First-principles data

Q: What does r2SCAN give for Hg4Sr6Si (#123)?
A: The magnetic moment is 0.00 μB per atom.

Task: estimate the r²SCAN+rVV10 result for Zn2Au2Sr3P4 (#164).
Answer: magnetic moment 0.00 μB per atom

Q: What does r²SCAN+rVV10 give for HgK4P2 (#166)?
A: The magnetic moment is 0.00 μB per atom.

Task: estimate the r²SCAN+rVV10 result for cubic perovskite barium cerate.
Answer: magnetic moment 0.00 μB per atom

Q: What does r2SCAN give for ScDyOS2 (#129) (remark: 4f moments left out)?
A: The magnetic moment is 0.00 μB per atom.

Q: What does r2SCAN give for sodium yttrium carbonate (#26)?
A: The magnetic moment is 0.00 μB per atom.

Q: What does r2SCAN give for TcScSi (#189)?
A: The magnetic moment is 0.00 μB per atom.

Q: What does r2SCAN give for LiMgCd (Pnma)?
A: The magnetic moment is 0.00 μB per atom.

Task: estimate the r2SCAN result for CuIrRhGe (#216).
Answer: magnetic moment 0.00 μB per atom

Task: estimate the r²SCAN+rVV10 result for thallium pyrovanadate (#166).
Answer: magnetic moment 0.00 μB per atom

Q: What does r2SCAN give for PtMgNd2O6 (#14) (remark: 4f moments left out)?
A: The magnetic moment is 0.00 μB per atom.

Q: What does r²SCAN+rVV10 give for potassium chloride?
A: The magnetic moment is 0.00 μB per atom.

Task: estimate the r2SCAN result for TlLi7 (#225).
Answer: magnetic moment 0.00 μB per atom

Task: estimate the r2SCAN result for ordered Zr0.5Ti0.5Tc (#225).
Answer: magnetic moment 0.00 μB per atom

Q: What does HSE06 give for PbBa2 (#62)?
A: The magnetic moment is 0.00 μB per atom.

Task: estimate the PBEsol result for YTh3C2 (R3m).
Answer: magnetic moment 0.00 μB per atom